First-principles data

[r2SCAN molecular dynamics] initially adsorbate-free Mo(110) slab with N added at an areal density of 1.2 nm⁻², recoil ejection of N from the surface, kick along the outward normal to the N atom, which has 4 N-Mo bonds to the surface and is outermost, 0.84 nm² cell at 0 K (remark: not checked against measurements): residual outward E_k of escaped N (est., E_recoil = 6.955 eV) = 0.16 eV, residual outward E_k of escaped N (est., E_recoil = 9.526 eV) = 2.83 eV
[r2SCAN molecular dynamics] initially adsorbate-free Cu(111) slab with N added at an areal density of 18.2 nm⁻², recoil ejection of N from the surface, kick along the outward normal to the N atom, which has 4 N-Cu bonds to the surface and is outermost, 0.66 nm² cell at 0 K (remark: not checked against measurements): residual outward E_k of escaped N (est., E_recoil = 6.513 eV) = 0.46 eV, residual outward E_k of escaped N (est., E_recoil = 8.132 eV) = 2.28 eV